Computed values

Task: estimate the rVV10 result for monoclinic Hf2InN2 in P2/m.
Answer: mean density of states in a window of roughly ±0.4 eV centred on EF 0.302 states/eV per atom, isotropic shear modulus μ (Hill approximation) 52.90 GPa, aggregate Young's modulus Y (VRH) 128.8 GPa, maximum zone-centre phonon frequency ω_max of the modelled cell 609.9 cm⁻¹, Poisson's ratio from the Hill-averaged bulk and shear moduli 0.217 and polycrystalline longitudinal elastic wave velocity vl 3.871 km s⁻¹

Task: estimate the DFT (PBEsol) result for trigonal W4Mo2C3Si3 in P3m1.
Answer: mean density of states in a window of roughly ±0.4 eV centred on EF 0.448 states/eV per atom, isotropic shear modulus μ (Hill approximation) 159.7 GPa, aggregate Young's modulus Y (VRH) 405.7 GPa, single-crystal elastic constant C11 463.5 GPa, single-crystal elastic constant C12 150.9 GPa and single-crystal elastic constant C13 245.7 GPa